Sc$_3$RhGa$_2$ [P4/mmm], neutral scandium-on-rhodium antisite, 24-atom cell, from the pure elements | HSE (remark: doubtful: it includes the strain energy of another functional's geometry) | formation energy 3.43 eV
Zr$_4$Bi$_3$ [I$\bar{4}$3d], neutral native zirconium interstitial, 28-atom cell, Zr-rich | PET-OMAD-S (machine-learned potential) | formation energy 2.68 eV
Ga$_3$Al$_3$N$_5$P [Cm], neutral missing gallium atom (site 3 of 3), 36-atom cell, from the pure elements | SevenNet-0 (machine-learned potential) | formation energy 2.38 eV
SrH$_2$S$_2$ [P$\bar{3}$m1], neutral missing hydrogen atom, 45-atom cell, from the pure elements | SCAN+rVV10 (remark: doubtful: it includes the strain energy of another functional's geometry) | formation energy 1.65 eV
In$_6$GaAs$_2$Sb$_5$ [Cm], neutral missing arsenic atom (next to 3 Ga and 1 In), 42-atom cell, from the pure elements | HSE (remark: doubtful: it includes the strain energy of another functional's geometry) | formation energy 2.27 eV
KVS$_2$O$_8$ [R$\bar{3}$], neutral missing oxygen atom (4-fold site), 36-atom cell, from the pure elements | HSE (remark: doubtful: it includes the strain energy of another functional's geometry) | formation energy 2.75 eV
WCoNi$_2$ [I$\bar{4}$m2], neutral nickel-on-tungsten antisite, 32-atom cell, from the pure elements | AM05 (remark: doubtful: it includes the strain energy of another functional's geometry) | formation energy 0.99 eV
Nb$_2$RhCo [P4/mmm], neutral missing cobalt atom, 32-atom cell, from the pure elements | GGA-PBEsol | formation energy 2.00 eV
B$_3$N$_2$As [I$\bar{4}$m2], neutral missing boron atom (next to 4 N), 30-atom cell, from the pure elements | WC (remark: doubtful: it includes the strain energy of another functional's geometry) | formation energy -0.34 eV
Mo3ReS6Se2 [Pmm2, #25], neutral S-on-Se antisite defect, 24-atom simulation cell, with respect to the elemental phases | r²SCAN+D3(BJ) (remark: doubtful: the cells may differ in a second way, such as a distortion that only some of them made, so their differences needn't come from the stated change) | formation energy -0.64 eV
Ba$_6$PtAu$_2$Zn [R3], neutral missing gold atom (next to 1 Zn), 30-atom cell, from the pure elements | HSE (remark: doubtful: it includes the strain energy of another functional's geometry) | formation energy 1.33 eV
Ga$_4$Al$_4$N$_5$As$_3$ [Cm], neutral missing aluminum atom (next to 2 N), 32-atom cell, from the pure elements | GGA-PBEsol | formation energy 2.16 eV